GGA-PBEsol run on Sr2AgZn (Amm2), (010) surface, 6.8 Å film finished: surface formation energy = 0.62 J/m2